As measured, COS (F0_2, R3m) at ambient pressure has a = 6.21, c = 5.87 Å (below 135 K). With HSE06+D3, we obtain for carbonyl sulphide (COS) in No. 160 (at a pressure of 6 GPa) a lattice parameter along the a axis of 5.429 Å, a c-axis lattice parameter of 5.488 Å, a density of 2.136 g/cm3, a mean NN distance of 1.286 Å, a shortest S–neighbor distance in the first coordination shell of 1.537 Å and a d_max from S to its first coordination shell of 1.537 Å.

Calculations on trichromium dicarbide (Cr3C2) in No. 62 (at a pressure of 3 GPa) with DFT (LDA) yield an average DOS within approximately ±0.4 eV of the Fermi level of 0.693 states/eV per atom.

Calculations on ordered Mg0.25Zn0.75S0.25Te0.75 in No. 38 (uniaxial strain ε = +2% along [100]) with DFT-PBEsol yield a theoretical smallest valence-to-conduction band gap at the same k-point of 0.447 eV.

Calculations on Nb3Mg2O8 in No. 12 with vdW-DF2 (remark: doubtful: it includes the strain energy of another functional's geometry) yield a formation energy of -2.9 eV atom⁻¹.

With HSE06+BSE, we obtain for magnesium hexafluorostannate (MgSnF6) in No. 123 (P4/mmm configuration, 67% heteroatomic pairs) a binding energy of the first direct exciton of 1.346 eV and a refractive index at λ = 589 nm from the Bethe–Salpeter equation of 1.451.

With DFT-r2SCAN, we obtain for AgLi2NaI4 in No. 39 an orientationally averaged effective hole mass (harmonic average) of 1.167 m0 and a relative energy vs. I-42m ordering of -1.139 meV atom⁻¹.

With r²SCAN+D3(BJ), we obtain for C8H6N2O2Te4 in No. 2 ((010) plane strained biaxially by -3%) a d_max from Te to its first coordination shell of 2.079 Å and a (010) out-of-plane strain of 1.476 %.

Calculations on Rb4BeAsP in R3m with DFT-PBEsol (remark: without LO-TO splitting) yield a highest-frequency Γ mode without LO–TO splitting of 815 cm-1.

With HSE12, we obtain for C6H3F3 in C2/c a theoretical band-gap energy of 5.9 eV.

With DFT-PBEsol, we obtain for GaCo3 in No. 63 an average DOS within approximately ±0.2 eV of the Fermi level of 1.064 states/eV per atom, a spin polarisation of the electronic states near the Fermi level of -56.40 %, a polycrystalline shear modulus in the Voigt-Reuss-Hill approximation of 74.10 GPa, a Hill-averaged Young's modulus of 199.0 GPa, a largest local spin magnetic moment μ_spin of 1.577 μB and a Poisson's ratio from the Hill-averaged bulk and shear moduli of 0.343.

With SG4, we obtain for AlBa2GeP in No. 11 (remark: doubtful: the gap is so narrow that the bands may be crossed or inverted) a theoretical band-gap energy of 0.1 eV.

With DFT-PBEsol, we obtain for VRb2Br2I4 in No. 139 a net spin moment of 0.1 μB per atom.

With BEEF-vdW, we obtain for ZrMnGe in I4/mmm (+0.75% uniaxial strain along [001]) a net spin moment of 0.7 μB per atom.

With GW (G₀W₀@PBEsol), we obtain for BaP2O4H4 in No. 68 (uniaxial strain ε = -1% along [001]) a theoretical smallest valence-to-conduction band gap at the same k-point of 7.733 eV.

Calculations on Cd3Zn4SSe6 in Cm (+0.75% uniaxial strain along [010]) with Stillinger-Weber (force field) yield a V/N of 24 Å3/atom.

With DFT-r2SCAN, we obtain for AlCuTi4 in No. 123 ((110) plane strained biaxially by +0.75%) a lattice parameter along the a axis of 2.918 Å, a c-axis lattice parameter of 11.31 Å, a density of 4.860 g/cm3, a mean NN distance of 2.760 Å, a shortest Al–neighbor distance in the first coordination shell of 2.836 Å and a d_max from Al to its first coordination shell of 2.918 Å.